Simulation summary

According to r²SCAN-D4//ωB97X-D3(BJ), the gas-phase dissociative electron attachment e⁻ + CClI → CI⁻ + Cl (remark: not checked against measurements) has a thermochemical threshold at 0 K of 1.57 eV.
According to ωB97M-V//ωB97X-D3(BJ), the Cd⁺ + S⁻ ion-pair channel in gas-phase electron–CdS collisions (remark: not checked against measurements) has a thermochemical threshold at 0 K of 7.72 eV.